First-principles data

| Crystal | Symmetry | Theory | Result |
|---|---|---|---|
| Pd₂Bi₂Te | Cmc2₁, no. 36 | r2SCAN meta-GGA | DOS at EF with SOC 0.39 per eV per atom |
| LiNiNpS3 | P21/m | r2SCAN meta-GGA | DOS at EF with SOC 0.39 per eV per atom |
| HfZrPt | Pnma, no. 62 | r2SCAN meta-GGA | DOS at EF with SOC 0.59 per eV per atom; cohesive energy per atom with spin-orbit coupling (SOC) 6.44 eV per atom |
| Ta₂Nb₅Au | I4/mmm, no. 139 | r2SCAN meta-GGA | DOS at EF with SOC 0.86 per eV per atom |